Calculations on an O atom (bonded to 2 In and 2 Zn; 3.46 Å from the defect) at an O vacancy holding one H (charge -1; as H on metal; the missing O was bonded to 2 In and 2 Zn; nearest metals Zn at 1.7 Å, In at 1.8 Å, Zn at 2.0 Å, In at 2.4 Å and In at 3.5 Å) in amorphous mixed oxide of indium, gallium and zinc in the atomic proportions 2:1:3 with LAK on r2SCAN geometries (remark: such values missed their lab check; a learned potential made the glass; it may ionize in a larger cell; metals trap two of the electrons, and in HSE06 such forms are almost never as stable as charge +1) yield a ¹⁷O NMR quadrupolar coupling parameter C_Q of -0.75 MHz.